Simulation summary

Sc2AsSe [P4/mmm] by r2SCAN -> unit-cell parameter a 3.864 Å, c-axis length 5.458 Å
Zr5Al2Sb [Fmmm], Pb substituting for Sb, 1 in 4 by r2SCAN -> unit-cell parameter a 10.40 Å, b-axis lattice constant 10.40 Å, c-axis length 12.60 Å, mean distance between the dopant and its 10 nearest neighbours 3.075 Å, relative change in volume per atom 0.527 %
Ta5Nb2 [I4/mmm] by r2SCAN -> unit-cell parameter a 3.301 Å, c-axis length 23.16 Å, mass per unit volume 14.35 g/cm3, mean nearest-neighbour (NN) spacing 2.858 Å, minimum interatomic distance 2.852 Å
K2Na3AuO4 [C2/m, monoclinic], Rb substitutional on K, 1/6 substitution by r2SCAN -> unit-cell parameter a 5.763 Å, b-axis lattice constant 10.57 Å, c-axis length 5.947 Å, mean distance between the dopant and its 4 nearest neighbours 2.743 Å, relative change in volume per atom 0.819 %